Calculated properties

PBE gives Al<sub>5</sub>As<sub>3</sub>Sb<sub>2</sub> (space group C2, no. 5) a length of lattice vector a of 13.22 Å, a lattice parameter b of 5.935 Å and a lattice parameter c of 9.356 Å. PBEsol gives the tungsten molybdenum silicide WMoSi<sub>4</sub> (space group C2/m, no. 12) a length of lattice vector a of 8.444 Å, a lattice parameter b of 3.195 Å, a lattice parameter c of 6.390 Å, a calculated density of 8.160 g/cm^3, a mean nearest-neighbour distance of 2.590 Å and a lattice angle β of the conventional cell of 112.2 deg. PBEsol gives a Cl substitutional on Se (Cl<sub>Se</sub>) in HgZnSSe (space group P3m1, no. 156) (site fraction 1/9) a length of lattice vector a of 4.078 Å, a lattice parameter c of 6.759 Å, an average bond length at the dopant site (4 nearest neighbors) of 2.775 Å and a relative change in volume per atom of 1.865 %. PBE predicts that an Ag substitutional on Ni (Ag<sub>Ni</sub>) in cobalt nickel silicide CoNiSi<sub>4</sub> (space group P4/mmm, no. 123) (site fraction 1/4) has a length of lattice vector a of 3.854 Å, a lattice parameter c of 5.472 Å, an average bond length at the dopant site (8 nearest neighbors) of 2.509 Å and a relative change in volume per atom of 4.270 %. PBE predicts that iron(III) niobate (FeNbO<sub>4</sub>) (space group Cmmm, no. 65) has a length of lattice vector a of 6.576 Å, a lattice parameter b of 6.755 Å and a lattice parameter c of 3.061 Å. PBEsol gives the titanium tantalum tungsten nitride Ti<sub>2</sub>TaWN<sub>2</sub> (space group P4mm, no. 99) a length of lattice vector a of 3.052 Å, a lattice parameter c of 7.750 Å, a calculated density of 11.24 g/cm^3, a mean nearest-neighbour distance of 2.143 Å and a minimum atomic pair distance r<sub>min</sub> of 2.079 Å. r2SCAN gives Sb substituting for Si (site 5 of 5) in Si4C (space group I-4m2) (12.5% Sb) a length of lattice vector a of 3.599 Å, a lattice parameter c of 25.97 Å, an average bond length at the dopant site (4 nearest neighbors) of 2.538 Å and a relative change in volume per atom of 6.866 %. r2SCAN+D3(BJ) gives As substituting for S (site 5 of 8) in NbWMo2S8 (space group P1) (1 in 24) a length of lattice vector a of 3.229 Å, a lattice parameter b of 7.063 Å, a lattice parameter c of 9.571 Å, an average bond length at the dopant site (3 nearest neighbors) of 2.530 Å and a relative change in volume per atom of -0.186 %. PBE predicts that a Co substitutional on Fe (Co<sub>Fe</sub>) in huntite-type YFe<sub>3</sub>B<sub>4</sub>O<sub>12</sub> (space group R32, no. 155) (site fraction 1/6) (remark: not the ground state) has a length of lattice vector a of 9.600 Å, a lattice parameter c of 7.601 Å, an average bond length at the dopant site (6 nearest neighbors) of 1.943 Å and a relative change in volume per atom of -1.742 %. PBE gives the niobium titanium silicide NbTi<sub>3</sub>Si<sub>4</sub> (space group Pmmm, no. 47) a length of lattice vector a of 3.587 Å, a lattice parameter b of 4.409 Å and a lattice parameter c of 7.581 Å. PBEsol gives LiScS2 (space group P-6m2) a length of lattice vector a of 4.347 Å, a lattice parameter c of 4.994 Å, a calculated density of 2.357 g/cm^3, a mean nearest-neighbour distance of 2.497 Å and a minimum atomic pair distance r<sub>min</sub> of 2.497 Å. PBE gives the tin silicide SnSi<sub>2</sub> (space group I-4m2, no. 119) a length of lattice vector a of 4.139 Å, a lattice parameter c of 17.63 Å, a calculated density of 3.846 g/cm^3, a mean nearest-neighbour distance of 2.512 Å and a shortest distance between non-H atoms of 2.436 Å.